Simulation summary

DFT-r2SCAN predicts that Hf3MoN6Sc2 (C2/m) has a compression modulus of 263 GPa.